Compound, Space group, Case, Functional, Remark, Result
ZrN, Fm-3m, "Zr migration by the vacancy mechanism, self-diffusion", r2SCAN, not checked against measurements; activation energies built on it missed their lab check, Em (3D) 4.45 eV
wurtzite GaN, P63mc, "W migration by the interstitial mechanism, path: the lowest for long-range travel within one plane, charge +2", r2SCAN, not checked against measurements, migration barrier 1.07 eV
anatase titania, "I41/amd, #141", "Na_{i} diffusion, path: the lowest for long-range travel, charge +1", r2SCAN, not checked against measurements, "migration barrier 0.52 eV; ΔVm (> 0 if the migration barrier rises under compression) 3.1 Å³; strain derivative of the migration barrier for biaxial strain in the (001) plane (tensile positive) 48 meV/%; lowest (signed) strain coefficient of the migration energy among orientations, under uniaxial tension along [100] -79 meV/%; largest (most positive) strain coefficient of the migration energy among orientations, under uniaxial tension along [100] 118 meV/%"
cubic NiAl (nickel monoaluminide), "Pm-3m, #221", "Rh diffusion by exchange with a vacancy, occupying the Ni lattice site, associated with a missing Ni atom", PBEsol on r²SCAN geometries, not checked against measurements; activation energies built on it missed their lab check, "Em (3D) 3.08 eV; highest saddle-point energy for solute jumps, relative to the most stable solute–vacancy pair 3.08 eV"
cubic RuAl (ruthenium aluminide), "Pm-3m, #221", "Li diffusion by exchange with a vacancy, occupying the Al lattice site, associated with a missing Al atom", RPBE on r²SCAN geometries, not checked against measurements; a structure wasn't relaxed in its final electronic state; an upper bound; activation energies built on it missed their lab check, "Em (3D) 3.00 eV; highest saddle-point energy for solute jumps, relative to the most stable solute–vacancy pair 2.58 eV"
Si (silicon), -, "Al_{i} diffusion, path: the lowest for long-range travel, charge +1", PBEsol, -, migration barrier 1.16 eV
missing silicon atom on the C49 TiSi2(001) surface terminated by both silicon and titanium, -, without surface reconstruction, RPBE, the same calculation in r2SCAN missed its lab check on pure metals' adatoms; this ideal face wouldn't be stable in equilibrium, "activation energy for migration along [100] 0.87 eV; Q∥ (E_f + Em) for diffusion parallel to [100], stoichiometric crystal at 300 °C 1.69 eV; migration energy in the [100] direction referenced to the lowest metastable state on the path 0.60 eV; hopping barrier across [100] 1.99 eV; effective diffusion barrier across [100], formation energy plus migration barrier, stoichiometric crystal at 300 °C 2.81 eV"
3C-SiC, F-43m, "N migration by the interstitial mechanism, path: the lowest for long-range travel, charge +1", HSE06, a change of spin could lower the barrier; not checked against measurements, "migration barrier 2.72 eV; ΔVm (> 0 if the migration barrier rises under compression) -1.5 Å³; strain derivative of the migration barrier for biaxial strain in the (001) plane (tensile positive), minimum over orientations -53 meV/%; maximum ∂Em/∂ε_biax over orientations, (001) plane, tensile strain positive 196 meV/%; lowest (signed) strain coefficient of the migration energy among orientations, under uniaxial tension along [110] -63 meV/%; largest (most positive) strain coefficient of the migration energy among orientations, under uniaxial tension along [110] 134 meV/%"
BN, F-43m, "Ru migration by the interstitial mechanism, path: the lowest for long-range travel, charge +1", r2SCAN, not checked against measurements, migration barrier 2.29 eV
Ti2AlN, P63/mmc, Ru migration by the interstitial mechanism, RPBE on r²SCAN geometries, not checked against measurements, "Em in the (001) plane 0.37 eV; upper bound on the barrier to 3D long-range migration, Em 6.84 eV; solution energy at the highest saddle point, relative to bulk Ru 1.91 eV"
the Zr adatom on Al-terminated D023 Al3Zr(112), -, "ideal cut, lowest-energy termination", RPBE, the same calculation in r2SCAN missed its lab check on pure metals' adatoms; a lower path may exist; uses lower magnetic states in which it wasn't relaxed, "hopping barrier across [-110] 1.83 eV; effective diffusion barrier across [-110], formation energy plus migration barrier, stoichiometric crystal at 300 °C 3.44 eV"
hexagonal TaSi2 (tantalum disilicide), "P6222, #180", Pt_{i} diffusion, PBEsol on r²SCAN geometries, not checked against measurements, "diffusion barrier along [100] 1.67 eV; Em (3D) 1.99 eV; solution energy at the highest saddle point, relative to bulk Pt 4.45 eV"
diffusion of the Al self-interstitial along the coincidence interface of Al3Sc(111) with N-terminated WC-type TaN(0001), -, "1:4 supercell match, relative rotation 0°, with the strain (-1.6% and -1.6%) applied to TaN", r2SCAN, this method missed its lab check; an idealized interface, "migration energy barrier in the [10-1] direction 0.18 eV; migration energy barrier in the [-12-1] direction 0.18 eV; lowest-direction migration energy relative to bulk 0.10 eV; migration barrier in the easiest direction minus the bulk's, plus the segregation energy -0.52 eV"
tetragonal N5 Ta4, "I4/m, #87", Al_{i} diffusion, r2SCAN, not checked against measurements, "diffusion barrier along [001] 4.65 eV; upper bound on the barrier to 3D long-range migration, Em 5.10 eV; solution energy at the highest saddle point, relative to bulk Al 5.08 eV"
GaAs (gallium(III) arsenide), -, "migration of the N_{As}–V_{As} pair, path: the lowest for long-range travel, charge +1", DD-r²SCAN, -, migration barrier 2.77 eV
cubic TaC (tantalum monocarbide), "Fm-3m, #225", "Zn diffusion by exchange with a vacancy, occupying the C lattice site, associated with a missing C atom", r2SCAN, not checked against measurements; activation energies built on it missed their lab check, "Em (3D) 3.05 eV; highest saddle-point energy for solute jumps, relative to the most stable solute–vacancy pair 3.05 eV"